| compound | symmetry | functional | result |
|---|---|---|---|
| CoTaS4 | Pmn21 | r²SCAN+rVV10 shifted to the HSE06 gap | theoretical blueshift of the absorption onset from the bandgap 0.09 eV; lowest photon energy with direct absorption coefficient α_dir ≥ 10 μm⁻¹ 1.02 eV; optical absorption coefficient for vertical transitions at a wavelength of 589 nm 18 per μm; η_max of an ideal 0.5 μm thick solar cell (direct transitions only) 10.1 % |
| Cl6 Cu1 Np1 | C2/m, #12 | r²SCAN+rVV10 | local magnetic moment on Cu -0.56 Bohr magnetons; local magnetic moment on Np 2.81 Bohr magnetons |